DFT results

Formula & Functional & Result \\
\hline
adatom of O on free-standing monolayer WS2 (2H) under 2% biaxial compression & rev-vdW-DF2 & favored charge state with the Fermi energy at the gap centre 0.00 e \\
hafnium atom replacing sulfur in a free-standing 2H-MoS₂ monolayer & HSE06 & favored charge state with the Fermi energy at the gap centre 0.00 e; highest accessible stable charge state q 1 e; most negative thermodynamically stable charge 0.00 e \\
interstitial Cr inside the layer in free-standing monolayer 2H-WSe2 & rev-vdW-DF2 & favored charge state with the Fermi energy at the gap centre 0.00 e \\